thermal ALD of NiSi on Ni/Si-terminated NiSi(010) (axes b < a < c) from NiCp(NO), then Si2Cl6, then H2, doses: 10 Pa for 2 s then 100 Pa for 10 s then 100 Pa for 10 s, with 5 s purges by a mean-field microkinetic model on RPBE//rev-vdW-DF2 (worse than guessing on published processes) (remark: this model missed its lab check; growth from the precursor alone may be false; the model has no sink for the precursor's carbon, so any that stays limits growth; saturation is unsure, as dense layers rebuild the surface; no growth of NiSi, with solid SiO2 favoured; that may be false, as this functional puts deposition too far uphill) → net Ni growth per cycle (200 °C) 0.00 atoms/nm², net Si growth per cycle (200 °C) 0.00 atoms/nm², net Ni growth per cycle (300 °C) 0.012 atoms/nm², net Si growth per cycle (300 °C) 0.00 atoms/nm²